Formula & Symmetry & Case & Method & Remark & Result \\
\hline
aqueous Si-O scission with HF as the etching species (Si(OH)$_{3}$-OSi(OH)$_{3}$ cluster for SiO$_{2}$) & - & microsolvated by 4 extra waters, 1 mol/L etchant, associative route & ωB97M-V/SMD//B3LYP-D4 & this method missed its lab check; the change with temperature is unreliable & Gibbs free energy barrier at 80 °C (largest rise from the reactants or any preceding minimum) 70.0 kJ/mol; lg(k/s⁻¹) per bond from Eyring theory at 80 °C and c(etchant) = 1 mol/L 2.5 \\
Ti$_{2}$CN & I4$_{1}$/amd, No. 141 & interstitial oxygen, O_N plus the kicked-out N atom, p_H$_{2}$O = p_H$_{2}$ = 1 bar, competing compounds not considered & DFT-r2SCAN & not checked against measurements; the lowest interstitial has a host atom off its site, which may take a high barrier to reach; in the undisturbed crystal it would dissolve less, bind to vacancies much more strongly and perhaps move faster & common logarithm of the equilibrium O-to-host atom ratio in solid solution at 100 °C -42.6; common logarithm of the equilibrium O-to-host atom ratio in solid solution at 400 °C -24.3; common logarithm of the equilibrium O-to-host atom ratio in solid solution at 800 °C -15.7 \\
2H-AlN & - & lithium on the aluminum site next to calcium on the aluminum site, lowest-energy structure taken separately for each charge & DFT-HSE06 & its two charges lie on unlike sites or axes; not checked against measurements & ε(2-/0) − E$_{v}$ 1.67 eV; pressure coefficient of ε(0/-2) − E$_{V}$ 4 meV/GPa; pressure derivative of the (0/-2) level depth below the conduction-band minimum 39 meV/GPa \\
interstitial K in amorphous Ru$_{70}$Ta$_{30}$ & - & atom relaxed after insertion at the largest voids, unweighted mean over sites & PBEsol on r²SCAN geometries & the same calculation in r2SCAN missed its lab check; a learned potential made the glass; other atoms move most in some hops; single hops understate the barrier to diffusion & activation energy of the lowest-barrier elementary jump 1.89 eV \\
amorphous In-Ga-O with In:Ga = 2:1 & - & Ga atom (bonded to 4 O; to 5 O without the defect; 2.14 Å from the defect) at an O vacancy (charge +2; the missing O was bonded to 1 In and 2 Ga; nearest metals Ga at 2.1 Å, Ga at 2.2 Å, In at 2.3 Å, Ga at 3.2 Å and In at 3.5 Å) & LAK on r²SCAN geometries & such values missed their lab check; a learned potential made the glass; the sign means little, as η is near 1 & ⁷¹Ga quadrupolar coupling constant C_Q -19.9 MHz \\
barium- and tantalum-codoped Hf$_{0.5}$Zr$_{0.5}$O$_{2}$, space group Pbcn (No. 60), cation-site fractions 3.12% Ba and 6.25% Ta & - & no applied stress, one SQS realization with cell contents Zr$_{15}$Hf$_{14}$Ta$_{2}$BaO$_{64}$ & r²SCAN+rVV10 & - & cell volume normalised by the number of cation sites 36.88 Å³ \\
rhombohedral AlLaO$_{3}$ & R$\bar{3}$c, No. 167 & chromium interstitial migration, path: the lowest for long-range travel, charge +2 & DFT-PBEsol & rough, as the host's stress is far from linear; a rival form or path lies close; the supercell may bias an open shell's anisotropy; not checked against measurements & biaxial strain sensitivity of the activation energy for migration, (001) plane, tension positive -252 meV/%; lower limit over orientations of the slope of hopping barrier versus tensile strain, uniaxial loading along [100] -375 meV/%; max. dE_m/dε over orientations (uniaxial stress ∥ [100], tensile ε > 0) 139 meV/% \\
amorphous HfO$_{2}$ sandwiched between Ti$_{3}$AlC(001) electrodes & - & added O atom (bonded to 1 Al at 1.84 Å and 4 Ti at 2.03 to 2.08 Å; 4.0 Å into the electrode from the electrode's outer plane) at interstitial O (4.0 Å into the electrode from the electrode's outer plane) in a stack & r²SCAN ΔSCF & atoms' shifts narrowly missed their lab check; one small model of the interface; the stack's own moments are left out; the shift's zero is unsure by a few tenths of an eV; includes this model's interface dipole & O 1s core-level shift relative to the mean binding energy 3 to 5.5 Å from the metal in defect-free amorphous HfO$_{2}$ 0.20 eV \\
HfZrO4 & Cmmm & interstitial Pt & G0W0@r²SCAN + r²SCAN relaxation energies & a lower state may be missing; spin-orbit coupling matters here, and is left out; less sure for a partly filled d or f shell; the host's gap may be too narrow; not converged with the cell's size; not checked against measurements & ε(0/2+) − E$_{v}$ 2.85 eV; ε(2-/0) − E$_{v}$ 4.31 eV \\
hexagonal GaN & - & interstitial fluorine next to interstitial fluorine, charge -1, Cs symmetry, local vibrational mode: the highest of 4 found about its light atoms, in a phonon gap & PBEsol at r²SCAN's lattice & its lab check passed, but had no case like this & wave number within the harmonic approximation 465 cm⁻¹ \\
reactant complex of the gas-phase ligand exchange Sb(N(CH3)2)3 + AlCl3 → Sb(N(CH3)2)2Cl + Al(N(CH3)2)Cl2 & - & singlet spin state & ωB97X-D3(BJ) & - & aluminum–nitrogen distance for the bond that the reaction forms 1.95 Å; Mayer bond order of the Al–N bond formed in the reaction 0.65 \\
gaseous HfCp2(OMe) & - & name: bis(cyclopentadienyl)(methoxo)hafnium & binary-encounter-Bethe (BEB) theory on G0W0 levels//ωB97X-D3(BJ) & not checked against measurements & total ionization cross section at an incident electron energy of 50 eV 33.7 Å²; total ionization cross section at an incident electron energy of 70 eV 35.2 Å²; total ionization cross section at an incident electron energy of 100 eV 33.9 Å²; total ionization cross section at an incident electron energy of 200 eV 26.6 Å²; total ionization cross section at an incident electron energy of 500 eV 15.5 Å²; total ionization cross section at an incident electron energy of 1000 eV 9.37 Å² \\
(110)-oriented silicon with hydrogen surface termination outside the reaction site & - & band of the umbrella of CH3 bonded to Si (one mode per cell) at the reacting site after the step SiH3CH3(g) → SiH3* + CH3* (at two bonded surface atoms (bare Si and bare Si)), lateral cell size 1.3 nm² & rev-vdW-DF2 & the product may have lower forms & wave number (harmonic) 1219 cm⁻¹ \\
hydroxylated (111)-oriented slab of bixbyite Y$_{2}$O$_{3}$ with 3.1 bridged OH groups per nm² & - & surface O atom (bonded to 2 Y, and to Si of the adsorbate; 0.2 Å above the adsorbate-free surface's top heavy atom) beside the adsorbed product of the step O-H* + SiH3(NiPr2) → O-SiH3* + HNiPr2, adsorption density 0.52 nm⁻² & r²SCAN+rVV10 & the product may have lower forms & min. O-Y bond distance 2.41 Å; longest O-Y bond distance 2.48 Å; interatomic distance of the O-Si bond (substrate to adsorbate) 1.61 Å \\
amorphous Ga-Zn oxide (Ga:Zn = 1:5) & - & 10 non-hydroxyl O atoms (those within 4 Å of the defect) at interstitial H (charge +1; as a hydroxyl; nearest metals Zn at 2.5 Å, Zn at 2.5 Å, Zn at 2.6 Å, Zn at 2.8 Å and Zn at 2.9 Å) & DFT-r2SCAN & not checked against measurements; a learned potential made the glass; includes a lasting rearrangement of the glass; without the cell's charged background, about 0.2 eV higher per unit of positive charge & average defect-induced change in the initial-state O 1s binding energy of the same atoms 0.05 eV \\
NH$_{2}$-functionalized α-cristobalite SiO$_{2}$(101) (4.9 groups/nm²) & - & surface N atom (bonded to H and Si, and to Si of the adsorbate; donating an H bond to N; level with the adsorbate-free surface's top heavy atom) beside the adsorbed product of the step N-H* + Si2Cl6 → N-Si(SiCl3)Cl2* + HCl (SiCl3 = trichlorosilyl), adsorption density 0.61 nm⁻² & r²SCAN ΔSCF on r²SCAN+rVV10 geometries & its lab check passed, but had no case like this; one of several forms of this termination; the surface is metastable, as it has a lower form; the product may have lower forms & N 1s binding energy (referenced to the vacuum level of the adsorbate-free surface, calibrated to one measured line) 402.69 eV \\
an extra Sn atom in hydrogenated amorphous silicon carbonitride (SiCN:H) with 21% H & - & charge 0, mean over cells' lowest sites & DD-PBE0 on r²SCAN geometries & not checked against measurements; the glass is a bond-switching model; the guest binds to a flaw of the glass in some cells; the glass settled further in some cells & incorporation energy relative to an isolated Sn atom -2.04 eV \\
AlSb & F-43m & recoiling Sb atom, bonded to 4 Al, 144-atom cell at 0 K, kicked about 3° off [-1-1-1], 3° from pointing at a bonded neighbour, on a line that passes 0.1 Å from the Al atom 2.7 Å ahead, one trajectory after a recoil of 10.9 eV & r²SCAN molecular dynamics & - & potential energy increase ΔU with respect to the ideal lattice after 76.98 fs 6.78 eV; potential energy increase ΔU with respect to the ideal lattice after 113.46 fs 8.58 eV; potential energy increase ΔU with respect to the ideal lattice after 170.18 fs 9.02 eV; potential energy increase ΔU with respect to the ideal lattice after 257.84 fs 8.60 eV; potential energy increase ΔU with respect to the ideal lattice after 384.45 fs 6.46 eV; potential energy increase ΔU with respect to the ideal lattice after 574.37 fs 7.56 eV \\
sinoite (Si$_{2}$N$_{2}$O) & - & nickel on the silicon site, charge -2, spin 1, about C1 symmetry, nucleus: Si with 1 O at 1.65 Å and 3 N at 1.65 to 1.75 Å, 3.04 Å from the atom with the most spin & r²SCAN on HSE06 geometries & the isotropic part lacks core polarization & isotropic part of the ²⁹Si hyperfine tensor 2.18 MHz; ²⁹Si anisotropic HFCC A$_{aniso}$ (A∥ = A$_{iso}$ + 2A_aniso) 0.46 MHz \\
a Si dangling bond (backed by three O) near the interface of SiO2 on Si(110) & - & 4.3 Å into the amorphous SiO2 from interface 2, total charge 0, reaction: Si-H + H2O → Si-OH + H2 & DFT-HSE06 & one path at one site in one model; may include a change elsewhere in the stack; the reactants have a lower arrangement; not checked against measurements & E(initial) w.r.t. isolated passivated site (q = 0) + gas-phase H$_{2}$O 0.58 eV \\
amorphous In-Ga-Zn-O (In:Ga:Zn = 1:3:6) & - & O atom (bonded to 3 Zn; 3.11 Å from the defect) at an O vacancy holding one H (charge -1; as H on metal; the missing O was bonded to 2 Ga and 1 Zn; nearest metals Ga at 1.7 Å, Zn at 1.9 Å, Ga at 2.5 Å, Zn at 3.2 Å and Ga at 3.3 Å) & DFT-r2SCAN & not checked against measurements; a learned potential made the glass; it may ionize in a larger cell; metals trap two of the electrons, and in HSE06 such forms are almost never as stable as charge +1; without the cell's charged background, about 0.2 eV higher per unit of positive charge; with the core hole its sign may differ & O 1s binding energy shift in the initial-state approximation, relative to the O mean in the pristine film -0.68 eV; defect-induced initial-state shift in the O 1s binding energy of the same atom -0.03 eV \\
one H2 molecule on free-standing graphene with a divacancy whose 4 rim atoms each carry one H & - & dissociated and chemisorbed & r²SCAN+rVV10 & one such state, which may not be the lowest & centre-of-mass height above the mid-plane of the sheet 0.04 Å; in-plane distance from the molecule's centre of mass to the defect centre 0.73 Å; Bader charge of the molecule's atoms together 0.02 e; shortest interatomic distance between the molecule's hydrogen and the sheet's carbon 1.08 Å; H-H distance between the molecule's formerly bonded atoms 2.852 Å; maximum atomic displacement in the sheet 1.79 Å \\
reaction 5 MoOCl4(g) + 13/3 Si3H8(g) → Mo5Si3(s) + 5 SiCl4(g) + 5 SiO(g) + 52/3 H2(g) & - & - & ωB97M(2) with measured sublimation enthalpies and rev-vdW-DF2's formation energy of the solid & the same calculation in ωB97M-V missed its lab check & ΔH$_{rxn}$(298 K) -16.67 eV \\
amorphous Al$_{2}$O$_{3}$ (bare surface) & - & etch step Cl2(g) → Cl (on 1 Al) + Cl (on 1 O), with the surface's Al-O formed (Cl2 breaking its Cl-Cl bond), periodic slab with a lateral area of 1.11 nm² & transition-state theory on RPBE//r²SCAN+rVV10 & not checked against measurements; one patch of a glass that a learned potential made & log10 of the reaction rate per free site in s⁻¹ from the gas phase at 1 Torr and 25 °C -9.7; log10 of the reaction rate per free site in s⁻¹ from the gas phase at 1 Torr and 250 °C -4.7; log10 of the reaction rate per free site in s⁻¹ from the gas phase at 1 Torr and 600 °C -1.9; base-10 logarithm of the first-order rate constant in s⁻¹ for reaction of the adsorbed reactant at 25 °C -3.8; base-10 logarithm of the first-order rate constant in s⁻¹ for reaction of the adsorbed reactant at 250 °C 3.1; base-10 logarithm of the first-order rate constant in s⁻¹ for reaction of the adsorbed reactant at 600 °C 6.8 \\
single adatom of W on Cu(111) with one quarter of its top-layer sites taken by Mn & - & - & DFT-PBEsol & functionals disagree on its spin; the added element's arrangement is assumed & shortest distance to an Mn atom at the most stable adsorption site 1.97 Å; height above the topmost atom of the clean surface at the most stable adsorption site 1.47 Å; Bader charge q in the most favorable site 0.27 e; absolute Hirshfeld spin moment of the adatom at its most stable site 0.78 μB \\
gaseous RuH2Cl & - & name: chlorodihydridoruthenium & G0W0@ωB97X-D3(BJ)//ωB97X-D3(BJ) & not checked against measurements; a species has a lower, rearranged form & IE of occupied level 1, numbered from the top with degenerate levels merged 8.7 eV; IE of occupied level 2, numbered from the top with degenerate levels merged 9.1 eV; IE of occupied level 3, numbered from the top with degenerate levels merged 9.2 eV; IE of occupied level 4, numbered from the top with degenerate levels merged 9.6 eV; IE of occupied level 5, numbered from the top with degenerate levels merged 9.7 eV; IE of occupied level 6, numbered from the top with degenerate levels merged 11.4 eV \\
hydroxylated hexagonal La$_{2}$O$_{3}$(0001) (10.0 OH/nm²) & - & Zr atom (in C6H18N3Zr; bonded to 3 N, and to 3 O of the surface) of the adsorbed product of the step O-H* + Zr(NMe2)4 → O-Zr(NMe2)3* + HNMe2, adsorption density 0.83 nm⁻² & r²SCAN ΔSCF on r²SCAN+rVV10 geometries & not checked against measurements; one of several forms of this termination; the surface is metastable, as it has a lower form; the product may have lower forms; a little less sure, as it converged slowly; less sure for a transition metal in a compound & CLS of Zr 3d5/2 relative to Zr coordinated to 4 N in Zr(NMe2)4 vapour -1.27 eV; final-state (screening) part of the Zr 3d5/2 shift (relative to Zr bonded to 4 N in gaseous Zr(NMe2)4) -0.78 eV \\
Hf diffusion along the coincidence interface of Cu(111) with Si-terminated 3C-SiC(111) & - & matched at 13:9 surface cells, rotated by 13.9°, SiC strained by -1.4% and -1.4% & RPBE & the same calculation in r2SCAN missed its lab check; an idealized interface & E$_{m}$ of the substitutional Hf–Cu vacancy pair along [$\bar{1}$01] 1.19 eV; E$_{m}$ of the substitutional Hf–Cu vacancy pair along [1$\bar{2}$1] 1.19 eV \\
BN & F$\bar{4}$3m, No. 216 & interstitial hydrogen next to carbon on the boron site, charge +1, spin 1/2, about C3v symmetry, nucleus: N with 1 C at 1.44 Å and 3 B at 1.57 to 1.62 Å, 1.44 Å from the atom with the most spin, mean of 3 alike & r²SCAN on HSE06 geometries & in a test radical the isotropic part was over 25% off the all-electron value & ¹⁴N Fermi contact hyperfine constant -1.35 MHz; ¹⁴N anisotropic hyperfine constant b (A∥ = a + 2b) 2.44 MHz \\
reaction HCl* → Cl* + H* on Al-terminated γ-TiAl(110) precovered with 11.0 Cl per nm² & - & simulation cell of 1.37 nm² in the surface plane & RPBE//rev-vdW-DF2 & the surface itself rearranges; the layer rearranges into a lower form than its reference; the layer has a lower arrangement that the search missed; counts from the reactant's rearranged layer; the top may be too high, as its layer is in a higher form than the reactant's; may include a further rebuilding of the surface; the layer is metastable & forward activation barrier from the adsorbed reactant 3.17 eV \\
Rh(Me-amd)(CO)$_{2}$ + PH$_{3}$ → RhH(Me-amd)(PH$_{2}$)(CO)$_{2}$ (oxidative addition, gas phase) & - & Me-amd: N,N'-dimethylacetamidinate & ωB97X-D3(BJ) & - & molar reaction entropy Δ$_{r}$S at T = 298 K and p = 1 bar -149.3 J/(mol K); zero-point energy correction to the reaction enthalpy 6.9 kJ/mol \\
self-trapped holes (a peroxide at charge +2) in amorphous Ga-Zn oxide (Ga:Zn = 5:1) & - & in the few-Å vicinity of a VBM O atom, initially threefold coordinated by Ga (1.82, 1.86, 1.92 Å) & HISS & a learned potential made the glass; not checked against measurements, and a related check on crystals missed; one site in one model & E$_{c}$ − ε(0/2+) 3.05 eV; ε(0/2+) − E$_{v}$ 1.46 eV \\